First-principles data

Crystal, Space group, Functional, Remark, Result
CsRbAgInCl6, "F-43m, no. 216", PBE+D3(BJ), -, formation energy from the elements -1.50 eV per atom
Li2TiWF12, R-3m, PBE+D3(BJ), doubtful, effective mass of electrons 7.78 mₑ
Zn3HgS2Se2, Cm, r²SCAN, -, mass per unit volume 5.671 g/cm^3; mean NN distance 2.414 Å; a-axis lattice constant 14.86 Å; length of lattice vector b 3.970 Å; length of lattice vector c 6.932 Å; lattice angle β of the conventional cell 117.6 deg
NaCu3S2, "C2/m, no. 12", GGA-PBEsol, doubtful: the gap is so narrow that the bands may be inverted, effective mass of electrons 0.17 mₑ
YTiFe2Co2, "Imm2, no. 44", MACE-MPA-0 (machine-learned potential), -, mean atomic volume 14.4 Å³/atom
Zr3Co2Si7, Cmmm, GGA-PBE, -, mean atomic volume 15.0 Å³/atom
chalcopyrite LiGaTe2, -, PET-OMat-S (machine-learned potential), -, mean atomic volume 30.8 Å³/atom
AlTaO4, "Cmmm, no. 65", GGA-PBEsol, -, wavenumber of the lowest-lying optical phonon at the Brillouin zone centre (negative if imaginary) 107.8 cm^-1